First-principles data

Calculations on La2CuIn7 [P4mm] with vdW-DF-C09 yield a density of states within about 0.4 eV of the Fermi energy of 0.424 states/eV per atom.
Calculations on a Pt atom occupying a Ni lattice site (Pt<sub>Ni</sub>) (next to 4 Fe, 4 Mn and 4 Ni) in Fe3 Mn2 Ni2 Pd3 [P4mm] (25% Pt substitution) with r2SCAN (remark: not the ground state) yield a density of states within about 0.4 eV of the Fermi energy of 0.606 states/eV per atom, a spin polarization near E<sub>F</sub> of -57.59 %, a total spin moment per cell of 39 μ_B and a largest local spin magnetic moment μ<sub>spin</sub> of 3.985 μ_B.
Calculations on a Ga atom occupying a Cd lattice site (Ga<sub>Cd</sub>) (next to 1 Se and 5 Te) in ordered CdSe<sub>0.5</sub>Te<sub>0.5</sub> [P4/nmm] (6.25% Ga substitution) with MS1 yield a density of states within about 0.4 eV of the Fermi energy of 0.200 states/eV per atom.
With r2SCAN, we obtain for ordered Sc<sub>4</sub>AsSe<sub>2.5</sub>S<sub>0.5</sub> [Immm] a density of states within about 0.4 eV of the Fermi energy of 0.516 states/eV per atom and a Sc<sub>4</sub>AsSe<sub>3</sub>–Sc<sub>4</sub>AsS<sub>3</sub> mixing energy (Cmmm endmembers as reference) of 11.88 meV/atom.
Calculations on a neutral Ni-on-Hf antisite defect (Ni<sub>Hf</sub>) in Al2 Hf2 Ni3 Pd1 [P-4m2] (simulation box of 32 atoms) with SG4 yield a density of states within about 0.4 eV of the Fermi energy of 0.639 states/eV per atom.
Calculations on a Sn atom occupying a Ga lattice site (Sn<sub>Ga</sub>) (11-fold site) in Ga4 Mg7 [P-6m2] (1 in every 12 substituted) with sX-LDA yield a density of states within about 0.4 eV of the Fermi energy of 0.296 states/eV per atom.
With HSE12s, we obtain for Hf3PTe3 [P21/m] a density of states within about 0.4 eV of the Fermi energy of 0.298 states/eV per atom.
With BEEF-vdW, we obtain for Zn substituting for Sn in Pd9Sn2Bi [P4/mmm] (1 in 4) (remark: doubtful: the average over energy may be far from the value at the Fermi level itself, and can even change the other way) a density of states within about 0.4 eV of the Fermi energy of 0.494 states/eV per atom.
Calculations on BaO10 [P4/mmm] with rev-vdW-DF2 yield a density of states within about 0.4 eV of the Fermi energy of 0.930 states/eV per atom.
Calculations on a neutral Bi-on-Y antisite defect (Bi<sub>Y</sub>) in Bi1 La1 Te1 Y1 [R3m] (simulation box of 52 atoms) with r2SCAN yield a density of states within about 0.4 eV of the Fermi energy of 0.437 states/eV per atom.
With SOGGA, we obtain for Ni3 Pt1 Si3 Ti1 [Cmm2] a density of states within about 0.4 eV of the Fermi energy of 0.525 states/eV per atom.
Calculations on a neutral Ti interstitial in MgTi4O8 [I-4m2] (26-atom cell) with HSE06 (remark: doubtful: a missing or small moment may come from starting with too little spin, or none) yield a density of states within about 0.4 eV of the Fermi energy of 0.145 states/eV per atom.
With GAM, we obtain for an In atom occupying an Al lattice site (In<sub>Al</sub>) in Al2 Y1 Zn2 [I4/mmm] (25% In substitution) a density of states within about 0.4 eV of the Fermi energy of 0.264 states/eV per atom.
With MS-PBEl, we obtain for a neutral Sr-on-Pt antisite defect (Sr<sub>Pt</sub>) in Cd4 Pt2 Sr1 [P4<sub>2</sub>/mnm] (simulation box of 28 atoms) a density of states within about 0.4 eV of the Fermi energy of 0.369 states/eV per atom.
With PBEsol, we obtain for a Zn atom occupying an Ag lattice site (Zn<sub>Ag</sub>) in Ag1 Cu2 Ni3 Sn2 [P-4m2] (1 in every 4 substituted) a density of states within about 0.4 eV of the Fermi energy of 0.503 states/eV per atom.
Calculations on ordered InAs<sub>0.25</sub>Sb<sub>0.75</sub> [P-1] with AM05 yield a density of states within about 0.4 eV of the Fermi energy of 0.553 states/eV per atom.